With HSE06, we obtain for interstitial B in diamond cubic Si in Fd-3m (charge 0, spin 1/2, about Cs symmetry, nucleus: Si with 4 Si at 2.33 to 2.36 Å, 3.26 Å from the atom with the most spin) (remark: this charge is never the stable one; the isotropic part lacks core polarization) a smallest-magnitude principal value of the ²⁹Si hyperfine tensor of -59.4 MHz, an intermediate-magnitude principal value of the ²⁹Si hyperfine tensor of -60.3 MHz and a largest-magnitude principal value of the ²⁹Si hyperfine tensor of -113 MHz.